Computed values

crystal, space group, case, method, result
MoNi3Pt3(0001) slab, #176, 4.3 Å thin film, vdW-DF2, work function 5.52 eV
AlIn2PSb2(100) slab, #119, 6.6 Å thin film, r2SCAN+D4, theoretical smallest direct gap 0.903 eV